Calculated properties

an As vacancy near the interface of HfO2 on Ga-terminated GaAs(001) (4.7 Å into the GaAs from interface 1, the upper cation-terminated (001) face of GaAs against HfO2, at a site bonded to 4 Ga) was studied in TASK (remark: one site in one model; a metastable level in HSE06; the defect moves or rebonds away from this site; not converged with the cell's size; the same calculation in HSE06 missed its lab check), where its thermodynamic charge transition level ε(-1/-2) referenced to the GaAs valence band maximum equals 1.18 eV and its thermodynamic charge transition level ε(-2/-3) referenced to the GaAs valence band maximum equals 0.63 eV.